{"compound": "gaseous P(SMe)3", "system": "name: tris(methanethiolato)phosphine", "method": "ωB97M-V//ωB97X-D3(BJ)", "S 3p contribution to the orbital from which the electron is removed in vertical ionisation [%]": 59, "P 3p contribution to the orbital from which the electron is removed in vertical ionisation [%]": 25, "P 3s contribution to the orbital from which the electron is removed in vertical ionisation [%]": 8, "root-mean-square (RMS) radius of the orbital from which the electron is removed in vertical ionization [Å]": 2.1}